When a (001)-oriented surface of MoSi2 (molybdenum disilicide) in Pnma, no. 62 (film 16.7 angstroms in thickness) is calculated with BLYP, the electronic DOS in a window of about ±0.2 eV centered on the Fermi energy is 0.193 states/eV per atom. When GdCuCd in P-62m, no. 189 is calculated with CHGNet 0.3.0 (machine-learned potential), the cell volume per atom is 21.5 Å3/atom. We ran optPBE-vdW on antimony replacing tin (site 3 of 3) in AuCuSn2 in P-1, no. 2 (1 of 12 replaced) (remark: doubtful: it includes the strain energy of another functional's geometry) and found that its energy of substitution is 0.14 eV. When a (100)-oriented surface of AgCuS (silver copper sulfide) in Pnma, no. 62 (film 4.0 angstroms in thickness) is calculated with DFT-HSE06, the E_vac − E_CBM is 3.37 eV. We ran DFT-HSE06 on phosphorus replacing carbon (4-fold site) in Al6C3N2 in R-3m, no. 166 (1 of 12 replaced) (remark: doubtful) and found that its computed width of the largest electronic gap close to E_F is 0.592 eV, its total magnetic moment per cell is 0.500 Bohr magnetons and its largest local spin magnetic moment μ_spin is 0.016 Bohr magnetons. When sulfur replacing arsenic (next to 3 Au and 6 Ca) in CaAuAs in P31m, no. 157 (1 of 9 replaced) is calculated with DFT-PBEsol, the electronic DOS in a window of about ±0.4 eV centered on the Fermi energy is 0.194 states/eV per atom. When SnZnS2 in Cm, no. 8 is calculated with r²SCAN+D3(BJ), the ΔE_f is -0.62 eV/atom. We ran OFR2 on germanium replacing indium in UNi4In in F-43m, no. 216 (1 of 4 replaced) (remark: doubtful: it includes the strain energy of another functional's geometry) and found that its energy of substitution is -0.31 eV.